DFT results

We ran DFT-PBEsol on NiAl (nickel monoaluminide) in No. 166 (constrained to the PtAl lattice) and found that its density of states within about 0.2 eV of the Fermi energy is 0.472 states/eV per atom, its average v_F is 5.725 10⁵ m/s and its maximum spin magnetic moment on a single atom is 0.000 Bohr magnetons.
We ran DFT-PBEsol on KSrFe₄As₄ in No. 12 (uniaxial strain ε = +0.5% along [001]) and found that its density of states within about 0.2 eV of the Fermi energy is 0.802 states/eV per atom.